Calculated properties

We ran MACE-MPA-0 (machine-learned potential) on ZnNi2O4 (space group Imma) (-2.25% uniaxial strain along [100]) (remark: doubtful) and found that its ΔE vs. the undeformed cell is -0.761 meV per atom and its σ (uniaxial, tension positive) is -1.030 GPa.
We ran GGA-PBE on CdInAlO₄ (space group Imma, no. 74) (-2.4% biaxial strain in the (001) plane) and found that its ΔE vs. the undeformed cell is 7.635 meV per atom and its average in-plane stress (σ_xx + σ_yy)/2 (tensile > 0) is -3.979 GPa.